{"compound": "NiCo4Ru4Fe", "space_group": "No. 83", "method": "MACE-MPA-0 (machine-learned potential)", "remark": "doubtful: the cell and its end members may not have kept one structure", "alloy formation enthalpy from the P4/m parent compounds Fe5Co4Ni and Ru5Co4Ni [meV/atom]": 69.83}